{"compound": "LaGdTa2O8", "space_group": "P-1", "system": "2 + 2 superlattice", "method": "PBEsol", "mean interatomic distance between lanthanum and its 8 nearest neighbouring atoms [Å]": 2.469}